Task: estimate the r2SCAN+rVV10 result for the reaction Si-O + HF → Si-F + H-O of one molecule with one Si-O bond in methyl-terminated OSG (SiCOH) with Me/Si = 1.0 (Si₂₂C₂₂O₃₃H₆₆ cell) (at one 1.62 Å bond picked as typical, with the attacked Si bonded to 3 O and 1 C, and the leaving O to 2 Si at an angle of 150° to the bond) (remark: this method missed its lab check on reaction energies; the glass is a bond-switching model).
Answer: Δ_rG at 25 °C and gas partial pressures of 1 bar each -0.02 eV, Δ_rG at 400 °C and gas partial pressures of 1 bar each 0.54 eV and Δ_rG at 900 °C and gas partial pressures of 1 bar each 1.25 eV

Task: estimate the r2SCAN+rVV10 result for the reaction In-O + H2O → In-OH + H-O of one molecule with one In-O bond in glassy InGaZnO₄ (at one 2.12 Å bond picked for a low transition state, with the attacked In bonded to 6 O, and the leaving O to 1 Zn and 2 In at angles of 116° and 138° to the bond) (remark: this method missed its lab check on reaction energies; a learned potential made the glass; other bonds change too; the search is unsure in glasses with a metal; the attacked bond doesn't fully break).
Answer: Δ_rG at 25 °C and gas partial pressures of 1 bar each 0.03 eV, Δ_rG at 400 °C and gas partial pressures of 1 bar each 0.67 eV and Δ_rG at 900 °C and gas partial pressures of 1 bar each 1.48 eV

Q: What does r2SCAN+rVV10 give for the reaction Si-CH3 + H2O → Si-OH + CH4 of one molecule with one Si-CH3 bond in a-SiCN:H (39 at.% H, Si₃₆N₂₂C₂₈H₅₄) (at one 1.86 Å bond picked for a low transition state, with the attacked Si bonded to 3 N and 1 C, and the leaving C to 3 H and 1 Si at angles of 109°, 112° and 113° to the bond) (remark: this method missed its lab check on reaction energies; the glass is a bond-switching model)?
A: The reaction free energy (25 °C, 1 bar of each gas, by-product in the gas phase) is -1.16 eV, the reaction free energy (400 °C, 1 bar of each gas, by-product in the gas phase) is -1.11 eV and the reaction free energy (900 °C, 1 bar of each gas, by-product in the gas phase) is -1.05 eV.

Task: estimate the r2SCAN+rVV10 result for the reaction Si-CH3 + HBr → Si-Br + CH4 of one molecule with one Si-CH3 bond in low-k organosilicate glass (SiCOH) with a 2:3 CH3:Si ratio (Si₂₇C₁₈O₄₅H₅₄ supercell) (at one 1.83 Å bond picked for a low transition state, with the attacked Si bonded to 3 O and 1 C, and the leaving C to 3 H and 1 Si at angles of 110°, 110° and 113° to the bond) (remark: this method missed its lab check on reaction energies; the glass is a bond-switching model).
Answer: reaction free energy (25 °C, 1 bar of each gas, by-product in the gas phase) -0.87 eV, reaction free energy (400 °C, 1 bar of each gas, by-product in the gas phase) -0.84 eV and reaction free energy (900 °C, 1 bar of each gas, by-product in the gas phase) -0.77 eV

Task: estimate the r2SCAN+rVV10 result for the reaction Si-OH + HCl → Si-Cl + H2O of one molecule with one Si-OH bond in a-SiO₂ with OH:Si = 1:6 (Si₃₆O₇₅H₆ cell) (at one 1.62 Å bond picked as typical, with the attacked Si bonded to 4 O, and the leaving O to 1 H and 1 Si at an angle of 114° to the bond) (remark: this method missed its lab check on reaction energies; the glass is a bond-switching model).
Answer: reaction free energy (25 °C, 1 bar of each gas, by-product in the gas phase) 0.35 eV, reaction free energy (400 °C, 1 bar of each gas, by-product in the gas phase) 0.32 eV and reaction free energy (900 °C, 1 bar of each gas, by-product in the gas phase) 0.29 eV

Q: What does r2SCAN+rVV10 give for the reaction Si-H + H2O → Si-OH + H2 of one molecule with one Si-H bond in hydrogenated amorphous silicon-carbon alloy (a-SiC:H) with 42 at.% H (model composition Si₄₀C₄₄H₆₀) (at one 1.49 Å bond picked for a low transition state, with the attacked Si bonded to H at 1.49, C at 1.85, C at 1.93 and C at 1.97 Å, and the leaving H to 1 Si) (remark: this method missed its lab check on reaction energies; the glass is a bond-switching model)?
A: The reaction free energy (25 °C, 1 bar of each gas, by-product in the gas phase) is -1.00 eV, the reaction free energy (400 °C, 1 bar of each gas, by-product in the gas phase) is -0.88 eV and the reaction free energy (900 °C, 1 bar of each gas, by-product in the gas phase) is -0.76 eV.

Q: What does r2SCAN+rVV10 give for the reaction Si-N + H2 → Si-H + H-N of one molecule with one Si-N bond in SiOCN (amorphous, 11 at% H, model formula Si₄₀O₄₀N₁₈C₁₀H₁₄) (at one 1.77 Å bond picked as typical, with the attacked Si bonded to 1 O, 2 N and 1 C, and the leaving N to 3 Si at angles of 107° and 122° to the bond) (remark: this method missed its lab check on reaction energies; the glass is a bond-switching model; the attacked bond doesn't fully break)?
A: The Δ_rG at 25 °C and gas partial pressures of 1 bar each is 2.05 eV, the Δ_rG at 400 °C and gas partial pressures of 1 bar each is 2.57 eV and the Δ_rG at 900 °C and gas partial pressures of 1 bar each is 3.27 eV.

Task: estimate the r2SCAN+rVV10 result for the reaction Si-F + H2O → Si-OH + HF of one molecule with one Si-F bond in amorphous fluorinated silicon oxide (SiOF) with 7 at.% fluorine (simulation cell Si₃₆F₈O₆₈) (at one 1.58 Å bond picked as typical, with the attacked Si bonded to F at 1.58, O at 1.60, O at 1.61 and O at 1.61 Å, and the leaving F to 1 Si) (remark: this method missed its lab check on reaction energies; the glass is a bond-switching model).
Answer: reaction free energy (25 °C, 1 bar of each gas, by-product in the gas phase) 0.31 eV, reaction free energy (400 °C, 1 bar of each gas, by-product in the gas phase) 0.35 eV and reaction free energy (900 °C, 1 bar of each gas, by-product in the gas phase) 0.37 eV

Q: What does r2SCAN+rVV10 give for the reaction P-O + H2 → P-H + H-O of one molecule with one P-O bond in phosphosilicate glass with one P to eight Si (modelled as Si32P4O74) (at one 1.58 Å bond picked for a low product, with the attacked P bonded to 4 O, and the leaving O to 1 P and 1 Si at an angle of 147° to the bond) (remark: this method missed its lab check on reaction energies; the glass is a bond-switching model)?
A: The Δ_rG at 25 °C and gas partial pressures of 1 bar each is 0.42 eV, the Δ_rG at 400 °C and gas partial pressures of 1 bar each is 0.89 eV and the Δ_rG at 900 °C and gas partial pressures of 1 bar each is 1.51 eV.